Calculated properties

La1 Si4 Y1 (space group I4̄m2); r²SCAN; formation enthalpy: -0.63 eV/atom
CeNbCo7 (space group R-3m); PBE; formation enthalpy: -0.12 eV/atom
Lu2CuPS2 (space group C2); r²SCAN; formation enthalpy: -1.68 eV/atom
Ge1 Ir2 Lu1 (space group I4₁/amd); PBE; formation enthalpy: -0.70 eV/atom
Mn1 N1 Na2 (space group P4/nmm); r²SCAN; formation enthalpy: -0.27 eV/atom
B5 K1 Si1 (space group P4mm); r2SCAN+rVV10; formation enthalpy: -0.11 eV/atom
Os2SbPTe2 (space group P21), no spin; PBE; formation enthalpy: -0.15 eV/atom
ZnSc2SeS3 (space group R-3m); r2SCAN+D3; formation enthalpy: -1.80 eV/atom
Ag2HgSiTe4 (space group I-42m); r2SCAN+rVV10; formation enthalpy: -0.10 eV/atom
Be2MnI6 (space group Ibam); r2SCAN+U; formation enthalpy: -0.71 eV/atom
Cl3 Cr1 K1 (space group P2/m); r2SCAN+rVV10; formation enthalpy: -1.72 eV/atom; vs experimental value: Cl3 Cr1 K1 (phase not stated): formation enthalpy = -203.7 kcal/mol, or -1.767 eV/atom
Mn2 Ni1 O6 Ra1 (space group Cm); r2SCAN+U; formation enthalpy: -2.07 eV/atom